{"compound": "tetragonal (P42/nmc) HfO2 with Gd on 6.25% of the cation sites and compensating vacancies on 1.56% of the O sites", "system": "clamped to the polar phase's (001) plane at +2% biaxial strain, in its own lowest orientation, one quasi-random Hf30Gd2O63 cell", "method": "r²SCAN+rVV10", "remark": "the tetragonal cell is distorted, and is tetragonal only on average", "volume per cation site [Å3]": 34.83, "σ∥ (mean in-plane stress, tensile positive) [GPa]": 3.3}
{"compound": "Mo(111) with adsorbed BBr3", "method": "rev-vdW-DF2", "remark": "some starts fell apart, so it may be short-lived", "minimum bond length from adsorbed-species bromine to surface molybdenum [Å]": 2.60, "minimum bond length from adsorbed-species boron to surface molybdenum [Å]": 2.26, "max. Br-B bond length (adsorbate) [Å]": 2.20}
{"compound": "amorphous SiO2 with 4.1 OH per nm²", "system": "etch step (*O)3SiF + HF(g) → (*O)2SiF2 + *OH (HF breaking the Si-O back bond), at a site where one Si atom starts bonded to F at 1.58, O at 1.60, O at 1.61, O at 1.63 Å, 1.45 nm² cell", "method": "transition-state theory on rev-vdW-DF2//r²SCAN+rVV10", "remark": "r2SCAN+rVV10 missed its lab check on barriers; one patch of a glass that a learned potential made; one site of one small amorphous model; the reference surface relaxed to a lower form; the surface is metastable, as it has a lower form", "log10 of the rate of passing over the activation barrier in s⁻¹ per available site, gas reactant at 1 Torr, 25 °C": -10.5, "log10 of the rate of passing over the activation barrier in s⁻¹ per available site, gas reactant at 1 Torr, 250 °C": -5.0, "log10 of the rate of passing over the activation barrier in s⁻¹ per available site, gas reactant at 1 Torr, 600 °C": -1.9, "log10 of the first-order rate constant in s⁻¹ for reaction of the adsorbed reactant at 25 °C": -6.9, "log10 of the first-order rate constant in s⁻¹ for reaction of the adsorbed reactant at 250 °C": 1.4, "log10 of the first-order rate constant in s⁻¹ for reaction of the adsorbed reactant at 600 °C": 5.7}
{"compound": "a-In–Ga–Zn–O with cation ratio In:Ga:Zn = 3:1:2", "system": "Zn atom (bonded to 4 O; 3.43 Å from the defect) at interstitial H (charge -1; as H on metal; nearest metals In at 1.8 Å, In at 2.0 Å, In at 2.8 Å, In at 3.0 Å and In at 3.4 Å)", "method": "r2SCAN", "remark": "such values missed their lab check; a learned potential made the glass; usually not the lowest form at this charge; includes a lasting rearrangement of the glass", "zinc-67 quadrupolar coupling C_Q [MHz]": 13.1, "asymmetry parameter η of the electric field gradient tensor": 0.65}
{"compound": "Si32P4O74 model of phosphosilicate glass with one phosphorus atom per eight silicon atoms", "system": "reaction P-O + H2 → P-H + H-O of one molecule with one P-O bond, for one 1.55 Å P–O bond chosen for a low-energy transition state, attacked P bonded to 4 O, leaving O bonded to 1 P and 1 Si with a bond angle of 147°", "method": "transition-state theory on r²SCAN+rVV10", "remark": "not checked against measurements; the glass is a bond-switching model; the highest of 2 saddles; the H passes by way of another atom; a higher saddle may lie on the way; no tunnelling or back reaction", "log₁₀ A (pre-exponential factor A in s⁻¹, with zero-point correction, 25 °C)": 11.8, "common logarithm of the rate constant in s⁻¹ at T = 400 °C, given a molecule neighboring the bond": -4.1, "lg r at 400 °C (reaction frequency r per bond in s⁻¹, gas uptake equilibrated at 1 bar)": -9.2, "log₁₀ A (pre-exponential factor A in s⁻¹, with zero-point correction, 400 °C)": 11.5, "common logarithm of the rate constant in s⁻¹ at T = 900 °C, given a molecule neighboring the bond": 2.3, "lg r at 900 °C (reaction frequency r per bond in s⁻¹, gas uptake equilibrated at 1 bar)": -2.5}
{"compound": "aqueous-phase rupture of the Si–O linkage in Si(OH)3-OSi(OH)3, a cluster mimicking SiO2, by HF2⁻ in the presence of NH4⁺", "system": "associative mechanism, 3 additional explicit waters, preformed etchant complex at 1 mol/L", "method": "LC-ωPBE-D3(BJ)/SMD//B3LYP-D4", "remark": "this method missed its lab check", "free energy of activation ΔG_act (25 °C, max. rise from reactants or any prior minimum) [kJ/mol]": 43.4, "common logarithm of the transition-state theory (TST) rate per bond per second with 1 molar pre-associated etchant at 25 °C": 5.2}
{"compound": "decomposition of adsorbed IrCl to Ir and Cl adatoms on Ir(111) precovered with 5.8 × 10¹⁴ I atoms/cm²", "system": "in-plane cell area 1.03 nm²", "method": "RPBE//rev-vdW-DF2", "remark": "this method puts whole depositions too far uphill", "ΔEr (each adsorbed species calculated separately) [eV]": -0.08}
{"compound": "the aqueous oxidation of the Si-Si bond of SiH2(OH)-SiH2BH3⁻ (a cluster model of boron-doped silicon) by H2O2", "system": "3 further explicit waters, etchant at 1 mol/L, multistep oxidation", "method": "r²SCAN-D4/SMD//B3LYP-D4", "remark": "this method missed its lab check", "free energy of activation ΔG_act (25 °C, max. rise from reactants or any prior minimum) [kJ/mol]": 88.8, "log10(k_Eyring/s⁻¹) per bond at 25 °C with 1 mol/L etchant": -2.8}
{"compound": "amorphous In-Zn oxide (In:Zn = 1:3)", "system": "H atom (neighbours Zn at 1.89 Å (which has 5 O), Zn at 2.18 Å (4 O); nearest O at 2.19 and 2.48 Å) with the most spin in its sphere at interstitial H (charge 0; as H on metal; nearest metals Zn at 1.9 Å, Zn at 2.2 Å, Zn at 2.7 Å, Zn at 2.7 Å and Zn at 2.9 Å)", "method": "HSE06 on r²SCAN geometries", "remark": "a learned potential made the glass; this form is never the stable one in HSE06", "site-projected s spin magnetisation (PAW sphere) [electrons]": 0.294}
{"compound": "amorphous InGaZnO4 (cooled at 270 K/ps)", "system": "Zn atom (bonded to 5 O; to 4 O without the defect; 3.70 Å from the defect) at an O vacancy (charge +2; the missing O was bonded to 1 In and 2 Ga; nearest metals Ga at 1.6 Å, Ga at 2.1 Å, In at 2.3 Å, In at 3.3 Å and Zn at 3.6 Å)", "method": "LAK on r²SCAN geometries", "remark": "such values missed their lab check; a learned potential made the glass; includes a lasting rearrangement of the glass", "zinc-67 quadrupolar coupling C_Q [MHz]": 26.5}
{"compound": "Mo2N(001) slab (β phase, Mo/N termination) with Mo(NH2)Br4 adsorbed", "method": "rev-vdW-DF2", "minimum Mo(ads)-Mo(surf) bond distance [Å]": 2.93, "minimum bond length from adsorbed-species bromine to surface molybdenum [Å]": 2.57, "minimum bond length from adsorbed-species nitrogen to surface molybdenum [Å]": 2.12, "max. Mo-Br bond length (adsorbate) [Å]": 2.65, "length of the Mo–N bond in the adsorbed state [Å]": 2.10, "length of the N–H bond in the adsorbed state [Å]": 1.03}
{"compound": "2×1-reconstructed clean Si(001)", "system": "reaction SiHCl(g) → SiHCl* (addition to dangling bonds; the Si atom bridges the two sites) at the two atoms of one dimer (bare Si and bare Si), A = 2.36 nm² per surface cell", "method": "rev-vdW-DF2//r²SCAN+rVV10", "remark": "not checked against measurements", "energy of reaction, from isolated reactants to product [eV]": -2.78}
{"compound": "elementary step CNC(CH2)NC* + * → CNCNC* + CH2* on Ni(111)", "method": "harmonic transition-state theory on RPBE//rev-vdW-DF2", "log10(kf/s⁻¹) at 200 °C": -12.4, "log10(kf/s⁻¹) at 300 °C": -8.0, "log10(kf/s⁻¹) at 400 °C": -5.0, "log10 of the backward rate constant in site⁻¹ s⁻¹ at 300 °C and unit coverages": 9.2}
{"compound": "amorphous HfO2 film surface with an areal OH density of 6.7/nm²", "system": "reaction [C6H5N]H* + Hf(NEtMe)4 → [C6H5N]Hf(NEtMe)3* + HNEtMe (Hf(NEtMe)4 = tetrakis(ethylmethylamido)hafnium) at a full inhibitor layer of aniline (bound by aniline + OH* → C6H6N* + H2O; 4.2 per nm²), less one molecule per cell,, 1.19 nm² supercell, gas pressure 10 Pa", "method": "transition-state theory on ωB97M-V//r²SCAN+rVV10", "remark": "not checked against measurements; one patch of a glass that a learned potential made; with estimated vibrations", "decadic logarithm of the reverse reaction rate constant, k in s⁻¹, at 250 °C": 8.6, "kB T² d ln k_des/dT for the gaseous product at 250 °C [eV]": 0.26, "250 °C desorption rate constant of the gaseous product, as log10(k/s⁻¹)": 10.4, "log10 of the reaction probability at 250 °C": -8.4}
{"compound": "Mg-doped CaTiO3 perovskite (1 Mg replacing Ca per 8 f.u.)", "system": "stress-free, space group Pm, pseudocubic axes a ≤ b ≤ c", "method": "r²SCAN+rVV10", "remark": "not checked against measurements", "lattice parameter a [Å]": 3.785, "unit-cell edge length b [Å]": 3.795, "c [Å]": 3.806, "V/f.u. [Å3]": 54.67, "average M–X–M angle between connected octahedra [°]": 151.8, "greatest deviation of any interaxial angle from 90° [°]": 1.1}
{"compound": "zinc blende GaN with Ge on 6.25% of the cation sites and compensating vacancies on 2.08% of the cation sites", "system": "stress-free, one quasi-random Ga44Ge3N48 cell", "method": "LDA", "remark": "not checked against measurements", "lattice parameter a [Å]": 4.454}